- cubic Nb (space group No. 229), F–vacancy complex: DFT (r2SCAN) (remark: not checked against measurements) log10 of the vacancy concentration per host atom required to trap 50% of the F at 100 °C -22.4, log10 of the vacancy concentration per host atom required to trap 50% of the F at 400 °C -12.6, log10 of the vacancy concentration per host atom required to trap 50% of the F at 800 °C -8.1